With optB88-vdW//rev-vdW-DF2, we obtain for the dissociation of adsorbed CH2C(O)CHC(CH)O into adsorbed CH2C(O)CHC(C)O and H on Mo(321) (remark: the same calculation in rev-vdW-DF2 missed its lab check) a transition-state energy relative to the adsorbed reactant of 0.33 eV.
With rev-vdW-DF2, we obtain for the reaction cyclo[CCHCHCHCH]* → cyclo[CCCHCHCH]* + H* on Mo/Si-terminated tetragonal MoSi2(110) (remark: this method missed its lab check) a transition-state energy relative to the adsorbed reactant of 0.56 eV.
Calculations on the CH3C(CH)C(CH2)CH3* ⟶ CH3C(C)C(CH2)CH3* + H* dissociation on the mixed Ru/Si-terminated (110) facet of RuSi (CsCl type) with optB88-vdW//rev-vdW-DF2 (remark: the same calculation in rev-vdW-DF2 missed its lab check) yield a transition-state energy relative to the adsorbed reactant of 0.65 eV.
Calculations on the reaction Ru(CH2CHCH2)(cod)* → Ru(CH2CHCH2)* + cod* on Ru(0001) (cod: 1,5-cyclooctadiene) with rev-vdW-DF2 (remark: this method missed its lab check; only an estimate, as no saddle converged) yield a transition-state energy relative to the adsorbed reactant of 1.66 eV.
Calculations on Al(CH2CHCH2)(CH3)2* → Al(CH2CHCH2)(CH3)* + CH3* on Al/Ni-terminated NiAl(110) with optB88-vdW//rev-vdW-DF2 (remark: the same calculation in rev-vdW-DF2 missed its lab check) yield a transition-state energy relative to the adsorbed reactant of 0.50 eV and an Ea,app (from the gas-phase reactant) of -0.80 eV.
With r²SCAN+rVV10//rev-vdW-DF2, we obtain for the reaction P2* → 2 P* on Ir(111) (remark: the same calculation in rev-vdW-DF2 missed its lab check) a transition-state energy relative to the adsorbed reactant of 0.06 eV.
Calculations on NH3_ads → NH2_ads + H_ads on silicon-terminated NiSi2(111) with rev-vdW-DF2 (remark: this method missed its lab check) yield a transition-state energy relative to the adsorbed reactant of 0.86 eV and an Ea,app (from the gas-phase reactant) of 0.09 eV.
With optB88-vdW//rev-vdW-DF2, we obtain for CH3CH(C)NCHCNCCH* → CH3CH(C)NCHCNC* + CH* on Ni(111) (remark: the same calculation in rev-vdW-DF2 missed its lab check; the saddle has no imaginary mode on a rigid slab; the surface itself rearranges) a transition-state energy relative to the adsorbed reactant of 0.87 eV.
With r²SCAN+rVV10//rev-vdW-DF2, we obtain for the reaction Rh(acac)* → Rh* + acac* on Si-terminated MnP-type RhSi(011) (axes b < a < c) (acac: acetylacetonate) (remark: the same calculation in rev-vdW-DF2 missed its lab check; the saddle is mainly another motion than the bond's breaking) a transition-state energy relative to the adsorbed reactant of 1.35 eV.
Calculations on NH* + * → H* + N* on Si-terminated CoSi2(111), with * a surface site with RPBE//rev-vdW-DF2 yield a transition-state energy relative to the adsorbed reactant of 1.69 eV.
With rev-vdW-DF2, we obtain for the reaction Rh(MeCp)(chd)* → Rh(cyclo[CH2CHCHCHCHCH])(MeCp)* + H* on Rh(111) (chd: 1,3-cyclohexadiene) (remark: this method missed its lab check) a transition-state energy relative to the adsorbed reactant of 0.72 eV and an Ea,app (from the gas-phase reactant) of -0.63 eV.
With r²SCAN+rVV10//rev-vdW-DF2, we obtain for the reaction SiHN(CH3)2* → SiN(CH3)2* + H* on Co/Si-terminated CoSi(100) (remark: the same calculation in rev-vdW-DF2 missed its lab check; the slab's lower magnetic state isn't used; the top lies below the separated reactants or products) a transition-state energy relative to the adsorbed reactant of 0.41 eV.
Calculations on HCN* → CN* + H* on Ni/Si-terminated NiSi(111) with RPBE//rev-vdW-DF2 yield a transition-state energy relative to the adsorbed reactant of 1.47 eV and an Ea,app (from the gas-phase reactant) of 0.13 eV.
With optB88-vdW//rev-vdW-DF2, we obtain for the decomposition of surface-bound Ti(CH3)2 to surface-bound Ti(CH3) and CH3 on silicon-terminated C54-TiSi2(111) (remark: the same calculation in rev-vdW-DF2 missed its lab check; the saddle is mainly another motion than the bond's breaking) a transition-state energy relative to the adsorbed reactant of 0.56 eV.
With optB88-vdW//rev-vdW-DF2, we obtain for the reaction Al(N(CH3)2)(acac)* → Al(acac)* + N(CH3)2* on Al/Sc-terminated Al3Sc(111) (acac: acetylacetonate) (remark: the same calculation in rev-vdW-DF2 missed its lab check) a transition-state energy relative to the adsorbed reactant of 1.09 eV.
Calculations on the reaction Al(N(CH3)2)(Cp)* → Al(N(CH3)2)* + (Cp)* on Al-terminated RuAl(100) with rev-vdW-DF2 (remark: this method missed its lab check) yield a transition-state energy relative to the adsorbed reactant of 0.46 eV.